First-principles data

the tetragonal ThCo2La2CaO8 (001) surface in P4/mmm, No. 123 was studied in r²SCAN (remark: may be polar), where its surface formation energy equals 1.95 J/m2.